ωB97X-D3(BJ) gives the gas-phase silylation NbH3Cp2 + SiH4 → NbH3(SiH3)Cp + CpH an internuclear separation of the reacting Nb–C bond in the first reactant of 2.37 angstrom, a Nb–C Mayer bond order in the first reactant (reacting bond) of 2.02, an atomic charge of Nb in the first reactant from Hirshfeld population analysis of 0.41 e, a r(H-Si) for the reacting bond of reactant 2 of 1.48 angstrom and a Mayer bond order of the reacting H-Si bond in the second reactant of 0.96.